According to r2SCAN+rVV10, a neutral Zn atom on Ga's site in H-covered GaP(001), 2×2 reconstructed (one H per dimer, 1.18 nm² cell) has a d_mean of the Zn–host bonds, Zn in the 2nd atomic layer of 2.40 angstrom, a mean length of the Zn atom's bonds to the host (in the fourth atomic layer) of 2.39 Å, an average Zn–host bond length for Zn in the sixth atomic layer of 2.34 angstrom, a mean length of the Zn atom's bonds to the host (in the eighth atomic layer) of 2.35 Å and a mean length of the Zn atom's bonds to the host (in the tenth atomic layer) of 2.34 Å.
According to r2SCAN+rVV10, a neutral Zn atom on Ga's site in (001)-oriented GaAs with a clean c(4×4)α surface (cell cross-section 1.28 nm² parallel to the surface) has an average Zn-host bond distance d_avg (surface atomic layer) of 2.43 angstrom, an avg. Zn-host bond length (Zn in atomic layer 3) of 2.45 angstrom, a mean length of the Zn atom's bonds to the host (in the fifth atomic layer) of 2.43 Å, a mean length of the Zn atom's bonds to the host (in the seventh atomic layer) of 2.43 Å and a mean length of the Zn atom's bonds to the host (in the ninth atomic layer) of 2.42 Å.
According to r2SCAN+rVV10, the reaction Zn (adatom) + Al (top layer) → Zn (top layer) + Al (adatom) (incorporation of an adatom) on clean (11-20) face of AlN (cell cross-section 1.07 nm² parallel to the surface) has a mean Zn–host bond length (Zn as an adatom) of 2.55 angstrom and an average Zn–host bond length for Zn in the top layer of 2.21 angstrom.